When an As substitutional on Al (As<sub>Al</sub>) in alpha-Al<sub>2</sub>O<sub>3</sub> (R-3c) (relaxed off-site As configuration, -2 charge state) is calculated with PBEsol, the on-site spring constant k<sub>min</sub> of arsenic in the most compliant direction is 14.2 eV/Å², the intermediate principal value of the onsite force-constant tensor Φ<sub>ii</sub> of the arsenic atom is 20.3 eV/Å² and the largest eigenvalue of the on-site force-constant matrix of As is 20.3 eV/Å².